Calculated properties

At the HSE level, aluminum-site chromium (Cr_Al) in wurtzite aluminium nitride (charge 0, spin 3/2, about Cs symmetry, nucleus: Al with 4 N at 1.88 to 1.90 Å, 3.03 Å from the atom with the most spin, mean of 2 alike) (remark: the isotropic part lacks core polarization) shows an isotropic hyperfine parameter a for ²⁷Al of 3.76 MHz and a b(²⁷Al) = (A_∥ − A_iso)/2 of 0.79 MHz.
At the HSE level, the calcium–vacancy complex (Ca_Al–Vac_O) in corundum (aluminum(III) oxide) (charge +2, spin 1/2, about C1 symmetry, nucleus: Al with 6 O at 1.84 to 2.02 Å, 2.02 Å from the atom with the most spin) (remark: the isotropic part lacks core polarization) shows an isotropic hyperfine parameter a for ²⁷Al of -11.8 MHz and a b(²⁷Al) = (A_∥ − A_iso)/2 of 0.96 MHz.